Computed values

antipolar Pbca-HfO2 with 6.25% of the host cations replaced by magnesium and 3.12% of the oxygen sites left vacant to compensate (epitaxially strained to the (001) plane of the polar phase at -2% biaxial strain, in its own lowest-energy orientation, single Hf30Mg2O62 SQS) was studied in r²SCAN+rVV10, where its average effective coordination number of Mg equals 5.4, its average first-shell bond length of Mg equals 2.103 Å, its average effective coordination number of Hf equals 6.6, its average first-shell bond length of Hf equals 2.122 Å, its average effective coordination number of O equals 3.4 and its average first-shell bond length of O equals 2.121 Å.
Within r²SCAN+rVV10, a cell of 16 SrO formula units in the NaCl structure with 1 Mg substituting for Sr (R3m phase, no external stress) (remark: not checked against measurements) is found to have an effective CN of Mg atoms of 3, a largest magnesium shift from the ideal position of 0.44 Å and a largest oxygen shift from the ideal position of 0.25 Å.